{"formula": "amorphous InGaZnO4", "case": "In atom (bonded to 5 O; 3.62 Å from the defect) at interstitial H (charge +1; as a hydroxyl; nearest metals In at 2.5 Å, In at 2.7 Å, In at 2.7 Å, Ga at 2.7 Å and Ga at 2.8 Å)", "xc": "HSE06 on r2SCAN geometries", "remark": "such values missed their lab check, which had only other elements; a learned potential made the glass", "quadrupole coupling C_Q of ¹¹⁵In [MHz]": 214}
{"formula": "amorphous In-Ga-Zn oxide (In:Ga:Zn = 4:1:1)", "case": "In atom (neighbours O at 2.05, 2.15, 2.17 and 2.30 Å; H at 1.86 Å; nearest metal Zn at 3.42 Å; 1.86 Å from the defect) at an O vacancy holding one H (charge +1; as H on metal; the missing O was bonded to 2 In and 1 Ga; nearest metals In at 2.0 Å, In at 2.2 Å, Ga at 2.9 Å, In at 3.3 Å and In at 3.9 Å)", "xc": "HSE06 on r2SCAN geometries", "remark": "such values missed their lab check, which had only other elements; a learned potential made the glass; includes a lasting rearrangement of the glass", "quadrupole coupling C_Q of ¹¹⁵In [MHz]": -263, "field-gradient asymmetry η": 0.66}
{"formula": "amorphous indium gallium zinc oxide with an atomic ratio of In:Ga:Zn = 2:2:1", "case": "In atom (bonded to 5 O; 2.42 Å from the defect) at interstitial H (charge +1; as a hydroxyl; nearest metals Zn at 2.4 Å, In at 2.4 Å, Zn at 2.6 Å, Ga at 2.7 Å and Zn at 2.9 Å)", "xc": "r2SCAN", "remark": "such values missed their lab check, which had only other elements; a learned potential made the glass", "quadrupole coupling C_Q of ¹¹⁵In [MHz]": -297, "field-gradient asymmetry η": 0.21}
{"formula": "non-crystalline In-Ga oxide of metal composition In:Ga = 3:1", "case": "In atom (bonded to 6 O; 3.60 Å from the defect) at interstitial H (charge +1; as a hydroxyl; nearest metals Ga at 2.5 Å, In at 2.7 Å, Ga at 2.9 Å, Ga at 3.2 Å and In at 3.2 Å)", "xc": "r2SCAN", "remark": "such values missed their lab check, which had only other elements; a learned potential made the glass", "quadrupole coupling C_Q of ¹¹⁵In [MHz]": -167, "field-gradient asymmetry η": 0.50}
{"formula": "amorphous indium gallium zinc oxide with an atomic ratio of In:Ga:Zn = 3:1:1", "case": "In atom (bonded to 5 O and 1 H; to 6 O without the defect; 2.06 Å from the defect) at an O vacancy holding one H (charge +1; as H on metal; the missing O was bonded to 3 In and 1 Ga; nearest metals Ga at 1.7 Å, In at 2.3 Å, In at 2.6 Å, In at 2.7 Å and In at 3.3 Å)", "xc": "HSE06 on r2SCAN geometries", "remark": "such values missed their lab check, which had only other elements; a learned potential made the glass", "quadrupole coupling C_Q of ¹¹⁵In [MHz]": -150}
{"formula": "amorphous In-Ga oxide (In:Ga = 1:2)", "case": "In atom (bonded to 6 O; 2.72 Å from the defect) at interstitial H (charge -1; as a hydroxyl; nearest metals In at 2.4 Å, In at 2.7 Å, In at 2.7 Å, In at 2.8 Å and In at 3.0 Å)", "xc": "HSE06 on r2SCAN geometries", "remark": "such values missed their lab check, which had only other elements; a learned potential made the glass; it may ionize in a larger cell; metals trap two of the electrons, and in HSE06 such forms are almost never as stable as charge +1; includes a lasting rearrangement of the glass", "quadrupole coupling C_Q of ¹¹⁵In [MHz]": -233}
{"formula": "amorphous indium gallium zinc oxide with an atomic ratio of In:Ga:Zn = 2:1:1", "case": "In atom (bonded to 5 O and 1 H; to 6 O without the defect; 2.02 Å from the defect) at an O vacancy holding two H (charge 0; as two H on metals; the missing O was bonded to 2 In and 2 Zn; nearest metals Zn at 2.0 Å, In at 2.1 Å, In at 2.2 Å, Zn at 2.5 Å and Zn at 3.4 Å)", "xc": "HSE06 on r2SCAN geometries", "remark": "such values missed their lab check, which had only other elements; a learned potential made the glass", "quadrupole coupling C_Q of ¹¹⁵In [MHz]": -114}
{"formula": "amorphous In-Ga oxide (In:Ga = 2:1)", "case": "In atom (bonded to 5 O; to 6 O without the defect; 2.63 Å from the defect) at an O vacancy (charge +2; the missing O was bonded to 2 In and 2 Ga; nearest metals Ga at 2.2 Å, In at 2.6 Å, In at 2.7 Å, Ga at 2.7 Å and Ga at 3.4 Å)", "xc": "r2SCAN", "remark": "such values missed their lab check, which had only other elements; a learned potential made the glass", "quadrupole coupling C_Q of ¹¹⁵In [MHz]": 211, "field-gradient asymmetry η": 0.50}